crystal & symmetry & functional & excess of the least direct gap over the band gap by DD-r2SCANH [eV] \\
\hline
As1 Ca1 P1 Si1 & No. 24 & DD-r2SCANH with spin-orbit coupling & 0.34 \\